gallium arsenide, Ga–As complex (GaAs–AsGa), charge +1, spin 1/2, about Cs symmetry, nucleus: As with 3 As at 2.47 Å and 1 Ga at 2.52 Å, part of the defect, 2.52 Å from the atom with the most spin
functional: PBEsol on HSE06 geometries
remark: probably depends on the cell's size; sensitive to the k-mesh; the isotropic part lacks core polarization; in a test radical the isotropic part was over 25% off the all-electron value
isotropic ⁷⁵As hyperfine coupling a: -23.0 MHz
axial ⁷⁵As hyperfine coupling b (A∥ = a + 2b): 0.25 MHz